Calculated properties

Within r2SCAN meta-GGA, a Ga atom (bonded to 4 O; 2.48 Å from the defect) at an O vacancy (charge 0; the missing O was bonded to 1 In and 2 Ga; nearest metals Ga at 1.6 Å, In at 1.7 Å, Ga at 2.5 Å, Zn at 3.0 Å and Ga at 3.5 Å) in amorphous InGaZnO4 of low density (5.53 g/cm³) (remark: not checked against measurements; a learned potential made the glass; with the core hole its sign may differ) is found to have a Ga 1s binding energy shift in the initial-state approximation, relative to the Ga mean in the pristine film of 0.14 eV and a change in the atom's initial-state Ga 1s binding energy on introducing the defect of 0.21 eV.